DFT results

Na₂Cu₂(P₂O₇)F₂ in C2/c by r²SCAN+U -> mean atoms-in-molecules (AIM) basin volume for Na 8.4 Å^3, mean atoms-in-molecules (AIM) basin volume for Cu 10.0 Å^3, mean atoms-in-molecules (AIM) basin volume for P 2.8 Å^3, mean atoms-in-molecules (AIM) basin volume for O 14.5 Å^3, mean atoms-in-molecules (AIM) basin volume for F 15.1 Å^3
NaNbOCl₄ in C2 by r²SCAN+rVV10 -> mean atoms-in-molecules (AIM) basin volume for Na 10.4 Å^3, mean atoms-in-molecules (AIM) basin volume for Nb 10.2 Å^3, mean atoms-in-molecules (AIM) basin volume for O 14.8 Å^3, mean atoms-in-molecules (AIM) basin volume for Cl 30.7 Å^3
Mg₂Ir₃Sn in R3̄m by r2SCAN -> mean atoms-in-molecules (AIM) basin volume for Mg 6.2 Å^3, mean atoms-in-molecules (AIM) basin volume for Ir 25.0 Å^3, mean atoms-in-molecules (AIM) basin volume for Sn 17.8 Å^3
Zn6InGa8 in R-3 by r2SCAN -> mean atoms-in-molecules (AIM) basin volume for Zn 16.2 Å^3, mean atoms-in-molecules (AIM) basin volume for In 23.9 Å^3, mean atoms-in-molecules (AIM) basin volume for Ga 17.9 Å^3